Compound, Space group, Theory, Result
rhombohedral PbCdLi6, R-3m, r²SCAN, cadmium 4d density of states at the Fermi energy per eV per cadmium atom 0.003; lead 6s density of states at the Fermi energy per eV per lead atom 0.059; lead 6p density of states at the Fermi energy per eV per lead atom 0.73
cubic Ga3Dy, Pm-3m, r²SCAN, dysprosium 5d density of states at the Fermi energy per eV per dysprosium atom 0.44; gallium 4s density of states at the Fermi energy per eV per gallium atom 0.12; gallium 4p density of states at the Fermi energy per eV per gallium atom 0.27
orthorhombic Ir3Rh2Y2B4, Fmmm, r²SCAN, yttrium 4d density of states at the Fermi energy per eV per yttrium atom 0.70; rhodium 4d density of states at the Fermi energy per eV per rhodium atom 0.20; iridium 5d density of states at the Fermi energy per eV per iridium atom 0.25; boron 2p density of states at the Fermi energy per eV per boron atom 0.15
tetragonal SnGa4In3Ba2, P-4m2, r²SCAN, barium 5d density of states at the Fermi energy per eV per barium atom 0.19; indium 5s density of states at the Fermi energy per eV per indium atom 0.029; indium 5p density of states at the Fermi energy per eV per indium atom 0.21; gallium 4s density of states at the Fermi energy per eV per gallium atom 0.055; gallium 4p density of states at the Fermi energy per eV per gallium atom 0.26; tin 5s density of states at the Fermi energy per eV per tin atom 0.086
tetragonal PdRuNi2, P4/mmm, r²SCAN, nickel 3d density of states at the Fermi energy per eV per nickel atom 0.78; ruthenium 4d density of states at the Fermi energy per eV per ruthenium atom 1.11; palladium 4d density of states at the Fermi energy per eV per palladium atom 0.41
SrMg9Ga2, I41/amd, r²SCAN, strontium 4d density of states at the Fermi energy per eV per strontium atom 0.97; gallium 4s density of states at the Fermi energy per eV per gallium atom 0.11; gallium 4p density of states at the Fermi energy per eV per gallium atom 0.37
Zr2CrCoIr2Al2, P-4m2, r²SCAN, zirconium 4d density of states at the Fermi energy per eV per zirconium atom 0.23; chromium 3d density of states at the Fermi energy per eV per chromium atom 0.65; cobalt 3d density of states at the Fermi energy per eV per cobalt atom 0.19; iridium 5d density of states at the Fermi energy per eV per iridium atom 0.22; aluminum 3p density of states at the Fermi energy per eV per aluminum atom 0.14
Ta6CrGa2, P-62m, r²SCAN, tantalum 5d density of states at the Fermi energy per eV per tantalum atom 0.80; chromium 3d density of states at the Fermi energy per eV per chromium atom 1.09; gallium 4s density of states at the Fermi energy per eV per gallium atom 0.007; gallium 4p density of states at the Fermi energy per eV per gallium atom 0.18
monoclinic Nb2La2N5, C2/m, r²SCAN, lanthanum 5d density of states at the Fermi energy per eV per lanthanum atom 0.14; lanthanum 4f density of states at the Fermi energy per eV per lanthanum atom 0.030; niobium 4d density of states at the Fermi energy per eV per niobium atom 0.36; nitrogen 2p density of states at the Fermi energy per eV per nitrogen atom 0.085
monoclinic PdNi3Si4, P21/m, r²SCAN, nickel 3d density of states at the Fermi energy per eV per nickel atom 0.29; palladium 4d density of states at the Fermi energy per eV per palladium atom 0.13; silicon 3p density of states at the Fermi energy per eV per silicon atom 0.21
tetragonal IrRh2Hf, P4/mmm, r²SCAN, hafnium 5d density of states at the Fermi energy per eV per hafnium atom 0.44; rhodium 4d density of states at the Fermi energy per eV per rhodium atom 0.62; iridium 5d density of states at the Fermi energy per eV per iridium atom 0.74
monoclinic Zn10Pt3, Cm, r²SCAN, platinum 5d density of states at the Fermi energy per eV per platinum atom 0.19; zinc 3d density of states at the Fermi energy per eV per zinc atom 0.005
hexagonal OsSc6Te2, P-62m, r²SCAN, scandium 3d density of states at the Fermi energy per eV per scandium atom 1.01; osmium 5d density of states at the Fermi energy per eV per osmium atom 0.53; tellurium 5s density of states at the Fermi energy per eV per tellurium atom 0.006; tellurium 5p density of states at the Fermi energy per eV per tellurium atom 0.054
monoclinic PbTl3Fr2, C2/c, r²SCAN, thallium 6s density of states at the Fermi energy per eV per thallium atom 0.031; thallium 6p density of states at the Fermi energy per eV per thallium atom 0.49; lead 6s density of states at the Fermi energy per eV per lead atom 0.023; lead 6p density of states at the Fermi energy per eV per lead atom 0.58
tetragonal Au7Ba2Sb, P-4m2, r²SCAN, barium 5d density of states at the Fermi energy per eV per barium atom 0.29; gold 5d density of states at the Fermi energy per eV per gold atom 0.069; antimony 5s density of states at the Fermi energy per eV per antimony atom 0.028; antimony 5p density of states at the Fermi energy per eV per antimony atom 0.63
cubic Al7Cu16Zr6, Fm-3m, r²SCAN, zirconium 4d density of states at the Fermi energy per eV per zirconium atom 0.98; copper 3d density of states at the Fermi energy per eV per copper atom 0.11; aluminum 3p density of states at the Fermi energy per eV per aluminum atom 0.29
tetragonal Sn6Rh4La, I-42m, r²SCAN, lanthanum 5d density of states at the Fermi energy per eV per lanthanum atom 0.39; lanthanum 4f density of states at the Fermi energy per eV per lanthanum atom 0.064; rhodium 4d density of states at the Fermi energy per eV per rhodium atom 0.38; tin 5s density of states at the Fermi energy per eV per tin atom 0.031; tin 5p density of states at the Fermi energy per eV per tin atom 0.24
hexagonal SnZnY, P63/mmc, r²SCAN, yttrium 4d density of states at the Fermi energy per eV per yttrium atom 0.29; zinc 3d density of states at the Fermi energy per eV per zinc atom 0.005; tin 5s density of states at the Fermi energy per eV per tin atom 0.006; tin 5p density of states at the Fermi energy per eV per tin atom 0.087
hcp Co, P63/mmc, r²SCAN, cobalt 3d density of states at the Fermi energy per eV per cobalt atom 0.69
beta-Sr2GeN2, -, r²SCAN, strontium 4d density of states at the Fermi energy per eV per strontium atom 0.026; germanium 4s density of states at the Fermi energy per eV per germanium atom 0.016; germanium 4p density of states at the Fermi energy per eV per germanium atom 0.057; nitrogen 2p density of states at the Fermi energy per eV per nitrogen atom 0.050
Ti3VPd, Ima2, r²SCAN, titanium 3d density of states at the Fermi energy per eV per titanium atom 0.86; vanadium 3d density of states at the Fermi energy per eV per vanadium atom 0.86; palladium 4d density of states at the Fermi energy per eV per palladium atom 0.12
orthorhombic Pd6Fe2Ti, Fmmm, r²SCAN, titanium 3d density of states at the Fermi energy per eV per titanium atom 0.78; iron 3d density of states at the Fermi energy per eV per iron atom 0.62; palladium 4d density of states at the Fermi energy per eV per palladium atom 0.20
orthorhombic PtCo2CaSi2, Imma, r²SCAN, calcium 3d density of states at the Fermi energy per eV per calcium atom 0.11; cobalt 3d density of states at the Fermi energy per eV per cobalt atom 0.23; platinum 5d density of states at the Fermi energy per eV per platinum atom 0.079; silicon 3p density of states at the Fermi energy per eV per silicon atom 0.064
tetragonal Sn2AgCuBa, I-4m2, r²SCAN, barium 5d density of states at the Fermi energy per eV per barium atom 0.41; copper 3d density of states at the Fermi energy per eV per copper atom 0.12; silver 4d density of states at the Fermi energy per eV per silver atom 0.067; tin 5s density of states at the Fermi energy per eV per tin atom 0.042; tin 5p density of states at the Fermi energy per eV per tin atom 0.50